compound, system, theory, remark, band position (harmonic approximation) [cm^-1]
α-cristobalite SiO2(101) surface with 4.9 single silanol groups per nm², "band of the O-H stretch of hydrogen-bonded OH bonded to Si (one mode per cell) at the reacting site after the step Hf-O-H* + SiMe3(NMe2) → Hf-O-SiMe3* + HNMe2 (earlier: HfCl4 binds at O-H and loses Cl as HCl, then H2O replaces the grafted group's Cl with OH, releasing HCl (three times)), 1.6 nm² cell", PBEsol, such values missed their lab check in r2SCAN+rVV10; another conformer than in r2SCAN+rVV10; the product may have lower forms, 3041